Computed values

At the HSE06 on r²SCAN+rVV10 geometries level, a bilayer of PtSSe (Se-Pt-S from the bottom) on PtS2 in AbC AbC stacking (sites lettered from the bottom, anions in capitals, strained to a common lattice) (remark: not checked against measurements) shows a calculated bandgap energy of 1.6 eV.
According to r²SCAN ΔSCF on r²SCAN+rVV10 geometries, a C atom (bonded to 3 F and C; C-F 1.32 to 1.41 Å, C-C 1.50 Å) of intact adsorbed hexafluoroacetylacetone (enol) on bare β-Ga2O3(010) (coverage 0.73 per nm²) (remark: its lab check passed, but had no case like this; the surface is metastable, as it has a lower form; at best metastable, as a reacted form is lower; a bond of the surface opens; less sure, as electrons probably drifted into a level that the hole pulls down) has a C 1s binding energy (referenced to the vacuum level of the adsorbate-free surface, calibrated to one measured line) of 298.61 eV.